decomposition of Al(CH3)3* to Al(CH3)2* + CH3* on CH2CHCH2-covered Al/Co-terminated CoAl(110) at 3.3 CH2CHCH2/nm², surface cell area 0.91 nm² by r2SCAN+rVV10//rev-vdW-DF2 (remark: the same calculation in rev-vdW-DF2 missed its lab check on clean surfaces' barriers; only an estimate, as no saddle converged; the slab's lower magnetic state isn't used; DFT didn't follow the whole path; the clean surface's value is doubtful) => change in transition-state energy from the clean surface, with both energies relative to the gas 0.90 eV
step NH3* + F* → NH2* + HF* on Ir(211) with a preadsorbed F coverage of 12.8 nm⁻², surface cell area 1.09 nm² by rev-vdW-DF2 (remark: this method missed its lab check on clean surfaces' barriers; it binds differently on the clean surface) => change in transition-state energy from the clean surface, with both energies relative to the gas 0.55 eV
reaction Rh(C2H4)2(acac)* → Rh(C2H4)2* + acac* on Rh(111) precovered with 10.2 O per nm², 1.57 nm² cell, acac: acetylacetonate by r2SCAN+rVV10//rev-vdW-DF2 (remark: the same calculation in rev-vdW-DF2 missed its lab check on clean surfaces' barriers; the energy of spin polarization is rev-vdW-DF2's; the slab's lower magnetic state isn't used; it binds differently on the clean surface) => change in transition-state energy from the clean surface, with both energies relative to the gas 2.63 eV
reaction Ru(C6H6)(chd)* + O* → Ru(cyclo[CCHCHCHCHCH])(chd)* + OH* on Ru(10-15) precovered with 5.9 O per nm², 1.69 nm² cell, chd: 1,3-cyclohexadiene by optB88-vdW//rev-vdW-DF2 (remark: the same calculation in rev-vdW-DF2 missed its lab check on clean surfaces' barriers; the layer rearranges into a higher form than its reference, and a lower one may exist; the search may have missed a lower arrangement of the layer; the clean surface's cell may differ in width) => change in transition-state energy from the clean surface, with both energies relative to the gas 1.50 eV